First-principles data

According to LAK, Y₂NiP (Amm2, no. 38) (remark: doubtful: it includes the strain energy of another functional's geometry) has a formation energy of -0.98 eV/atom. According to rVV10, GeTe₂ (P2₁/c, no. 14) (remark: without LO-TO splitting) has a highest zone-center phonon frequency of 209 cm-1. According to r2SCAN, Pb2GaNbO6 (P4/mmm) has a calculated band gap of 1.53 eV. According to HSE06, Ti₂GaO (R3m, no. 160) has a density of states within about 0.2 eV of the Fermi level of 0.520 states/eV per atom and a mean Fermi velocity of 2.789 10⁵ m/s. At the HSE12s level, Mg₂CuInSe₄ (Cm, no. 8) (remark: doubtful) shows a hole mass (harmonic mean over directions) of 0.462 m_e. According to PBEsol+DMFT, BaRh2P2 (I4/mmm) has a largest lasting moment of a d shell in the paramagnet of 0.088 μB, a largest instantaneous moment of a d shell of 1.206 μB and a mass enhancement of the quasiparticles of 1.070. At the SG4 level, W₂VSi₂Ge (Cmmm, no. 65) shows a volume of 14.1 Å³/atom. At the r2SCAN level, ordered Sn₀.₅Ge₁.₅Pb₃ (I-4m2, no. 119) shows a formation energy of 0.21 eV/atom. At the HSE06 level, CaCd₃ (Pm-3m, no. 221) shows a calculated band gap of 0.00 eV. At the optB88-vdW level, YRhPt (Imma, no. 74) shows a calculated band gap of 0.00 eV. At the HSE06 level, BaTa₂O₆ (C2/m, no. 12) shows a calculated smallest direct gap of 5.731 eV. In experiments on BaTa2O6 (tetragonal, P4/mbm), the band gap is 3.8 eV. At the PBEsol level, Ca₃CoC₄ (C2/m, no. 12) ((100)-plane biaxial strain: +0.5%) shows a volume of 14.9 Å³/atom. According to PBEsol, Rb₆ICl₅ (P-62m, no. 189) has a shear modulus (Hill average) of 6.91 GPa, a Young's modulus (Hill average) of 17.89 GPa, a highest zone-centre vibration of the computed cell of 133.4 cm⁻¹, an energy of mixing from RbI and RbCl in the P63/mmc structure of 13.86 meV/atom, a Poisson's ratio (Hill average) of 0.294 and a longitudinal speed of sound in a polycrystal of 2.790 km/s. At the PBEsol level, ScTiIn (Cmcm, no. 63) shows a density of states within about 0.4 eV of the Fermi level of 0.940 states/eV per atom, a spin polarisation near the Fermi level of 13.55 %, a highest zone-centre vibration of the computed cell of 248.1 cm⁻¹ and a largest spin moment on one atom of 1.220 μB. According to r²SCAN+D3(BJ), AuPS₂ (Pm, no. 6) ((100)-plane biaxial strain: -1%) has an energy relative to the unstrained cell of 1.790 meV/atom and a mean in-plane stress, positive in tension of -1.324 GPa. At the rMGGAC level, CrRh₃ (Pm-3m, no. 221) shows a density of states within about 0.2 eV of the Fermi level of 1.017 states/eV per atom, a mean Fermi velocity of 4.739 10⁵ m/s, a spin polarisation near the Fermi level of 24.75 % and a largest spin moment on one atom of 3.046 μB.